First-principles data

1. [Cu(NH3)(OH)(H2O)3]+ (solvent: water), square pyramidal, doublet: B3LYP-D4/C-PCM with no outer waters Cu-NH3 coordination bond length 2.019 Å, r(Cu-OH) 1.899 Å, shortest bond distance between copper and an aqua ligand 2.070 Å, longest Cu–O(aqua) distance 2.352 Å
2. Cu(NH3)(H2O)4²⁺ (aq), square pyramidal, doublet: B3LYP-D4/C-PCM with no outer waters Cu-NH3 coordination bond length 1.979 Å, shortest bond distance between copper and an aqua ligand 2.011 Å, longest Cu–O(aqua) distance 2.232 Å